HISS predicts that the H–Fe complex (H<sub>i</sub>–Fe<sub>i</sub>) in diamond cubic elemental silicon in Fd-3m (μ<sub>tot</sub>(q = +1) = 2 μB, μ<sub>tot</sub>(q = 0) = 3 μB, q = +1 in a metastable atomic configuration) (remark: this method missed its lab check) has a (0/+1) charge transition level above the VBM of 0.38 eV and a (0/+1) charge transition level below the CBM of 1.04 eV.